Simulation summary

At the optB86b-vdW level, orthorhombic Zr2TaGe6 (#21) (remark: doubtful: it includes the strain energy of another functional's geometry) shows a formation enthalpy of -0.47 eV atom⁻¹. At the hybrid DFT (HSE06) level, I substituting for Te in Hf5Te4 (I4/m) (1 in 12) shows an electronic density of states near the Fermi level (within about 0.4 eV) of 0.431 states/eV per atom. According to DFT (PBEsol), NaLiMnI4 (I-4) has a cell volume per atom of 39.3 A^3/atom. At the SG4 level, orthorhombic SrNiGe2 (#65) shows an electronic density of states near the Fermi level (within about 0.2 eV) of 0.508 states/eV per atom.